* TiRu3O6 (P1): r²SCAN+U volume per atom 10.4 A^3/atom
* CuIn3Si2 (Pbcm): DFT-r2SCAN volume per atom 21.9 A^3/atom